Simulation summary

| Compound | Space group | System | Theory | Remark | Result |
|---|---|---|---|---|---|
| Ta3SiC | Cmcm | - | r2SCAN meta-GGA | - | density 13.67 g/cm³; energy above competing phases 12 meV/atom; cohesive energy 7.91 eV/atom; states at Fermi level 0.40 per eV per atom |
| (02-21) Zr2VAl3 surface | R-3m | - | r2SCAN meta-GGA | - | surface energy 1.93 J/m² |
| Bi4CdTe7 | P-3m1 | - | HSE06+D3 | - | computed least direct gap 0.70 eV; computed band gap with spin-orbit coupling 0.12 eV; density 8.11 g/cm³; energy above competing phases 7 meV/atom |
| (112) stannite-type Cu2CdGeTe4 surface | - | - | r2SCAN meta-GGA | may be polar | surface energy 0.39 J/m² |
| CdAlAsSe | R3m | - | G0W0 from r²SCAN (with r²SCAN's spin-orbit coupling added) | - | computed least direct gap by G0W0 with spin-orbit coupling 2.22 eV; computed excess of the least direct gap over the band gap by G0W0 with spin-orbit coupling 0.00 eV |
| gamma-Zn3(PO4)2 | - | - | HSE06 hybrid DFT | - | computed band gap 5.65 eV |
| (010) Ho2PSe surface | Pmmn | - | r2SCAN meta-GGA | - | surface energy 0.74 J/m² |
| ordered AuIn0.5Ga0.5 | P2_1/m | - | r2SCAN meta-GGA | - | formation energy -0.23 eV per atom |
| Sc3Hf2Sb3 | P6_3/mcm | - | r²SCAN+rVV10 | - | formation energy -0.84 eV per atom |
| (110) TiPd3In surface | P4/mmm | - | r2SCAN meta-GGA | on (110), O next to Ti, H to Pd | barrier to splitting adsorbed H2O in r2SCAN 0.06 eV; transition-state energy for splitting H2O in r2SCAN -1.028 eV |
| Ge8Se7S | P-1 | - | HSE06 hybrid DFT | - | computed band gap 1.43 eV |
| Tl2CdSnTe4 | I-42m | (100) surface | r²SCAN+rVV10 | - | ionization potential 5.49 eV |